{"formula": "hexagonal Ir6Sn5B2", "sg": "P-62m", "xc": "PBE", "incompressibility [GPa]": 172}
{"formula": "tetragonal ScNbCo4Be2", "sg": "P4/mmm", "xc": "r2SCAN", "largest atomic magnetic moment [Bohr magnetons]": 0.90, "μ0M [T]": 0.00, "absolute value of the spin polarization at EF [%]": 0.0, "energy advantage of parallel spin alignment over the best alternative arrangement [meV per magnetic atom]": -15}
{"formula": "trigonal K2Sr2Co2O7", "sg": "P-31m", "xc": "r2SCAN+U", "D_calc [g/cm^3]": 3.81}
{"formula": "tetragonal magnesium cobalt hydride", "sg": "I4/mmm", "xc": "r2SCAN", "V/N [A^3/atom]": 7.9}